near-interface Si dangling bond with three O neighbours in SiO2/Si(001) (model 2), 2.6 Å into the amorphous SiO2 from interface 1, total charge 0, reaction: Si• + H2 → Si-H + H | HISS + transition-state theory with a kT/h prefactor (remark: one path at one site in one model; the products have a lower arrangement; the same calculation in HSE06 missed its lab check) | log10 of the zero-point-corrected reverse rate per second (at 125 °C): 8.9 | log10 of the zero-point-corrected reverse rate per second (at 400 °C): 10.8
a C dangling bond (backed by three Si) near the interface of SiO2 on the polar faces of 4H-SiC, 0.8 Å into the 4H-SiC from interface 2, the C face, (000-1), of 4H-SiC against SiO2, total charge 0, reaction: C-F + H2O → C-OH + HF | r2SCAN + transition-state theory with a kT/h prefactor (remark: one path at one site in one model; an end point may not be fully relaxed; not checked against measurements) | log10 of the zero-point-corrected reverse rate per second (at 125 °C): -36.0 | log10 of the zero-point-corrected reverse rate per second (at 400 °C): -15.8